DFT results

compound  space group  theory  formation energy [eV/atom]  lab value
CePt  Cmcm  r²SCAN  -1.21  formation enthalpy -207.6 kJ/mol (298 K, high temperature calorimetry)
Sr3Zn  Pnma  r²SCAN  -0.09  -
MgSeY₂  R3̄m  r2SCAN+rVV10  -0.99  -
Mg₃₀O₃₂SrY  P4/mmm  r²SCAN  -2.89  -
Cd₃Ce  Fm3̄m  r²SCAN  -0.32  -
Hf₄MgN₅  I4/m  r²SCAN  -1.83  -
In₃Te₆Y  P2₁/m  r2SCAN+rVV10  -0.66  -
InNi₁₄V  P4/mmm  r²SCAN  -0.03  -
La₃Pt₂Si₄  C2/m  r²SCAN  -1.13  -
AlTe₃Y₄  Cmmm  r2SCAN+rVV10  -1.29  -
Au₃La  Fm3̄m  r²SCAN  -0.70  -
Al₃F₁₂K₂Tl  R3̄m  r²SCAN  -3.49  -
SrNiGe  C2/m  r²SCAN  -0.55  -
CuMnNiTe₃  P2₁/m  r2SCAN+rVV10  -0.27  -
Ba3Au4  Cmcm  r²SCAN  -0.76  -
CoLa₂Ni₃  R3̄m  r²SCAN  -0.14  -